crystal & symmetry & system & theory & remark & result \\
\hline
the gas-phase dissociation ScCl3(thf) → ScCl2(thf) + Cl & - & thf: tetrahydrofuran & r²SCAN-D4//ωB97X-D3(BJ) & not checked against measurements & 0 K bond dissociation energy 5.33 eV \\
4H-SiC with a nitrided SiO2 dielectric on its polar faces & - & Si atom (bonded to 2 O at 1.65 to 1.69 Å, 1 N at 1.76 Å and 1 C at 1.90 Å; 1.9 Å from the defect's centre; 2.1 Å into the amorphous SiO2 from the interface at the Si face (0001) of 4H-SiC) at an O vacancy (charge +1; spin moment 1 μB; 2.0 Å into the amorphous SiO2 from the interface at the Si face (0001) of 4H-SiC) in a stack & PBEsol ΔSCF on HSE06 geometries & atoms' shifts narrowly missed their lab check; one small model of the interface; the mean of any spin-split line; atoms move off their sites; the carrier is trapped on other atoms nearby; the frozen core made Si's shifts 12% too large in test molecules; includes this model's interface dipole & Si 2p CLS vs. the mean BE inside defect-free 4H-SiC 1.62 eV \\
MgO & Fm-3m & B on Mg's site next to B on Mg's site, charge -1, spin 1/2, about C2v symmetry, nucleus: O with 5 Mg at 1.91 to 2.06 Å, 2.54 Å from the atom with the most spin, mean of 2 alike & PBEsol on HSE06 geometries & - & isotropic ¹⁷O hyperfine constant A_iso -98.4 MHz; anisotropic ¹⁷O hyperfine coupling constant b (A∥ = a + 2b) -12.4 MHz; CQ(¹⁷O) 2.01 MHz; site spin magnetisation (Voronoi-cell integration) 0.086 electrons \\
Zn2SnO4 & No. 91 & Ru-on-Sn substitution & DFT-r2SCAN & - & Q_Bader(Ru), q = +2 2.16 e; Q_Bader(Ru), q = +1 2.10 e; Q_Bader(Ru), q = 0 1.85 e; Q_Bader(Ru), q = -1 1.51 e \\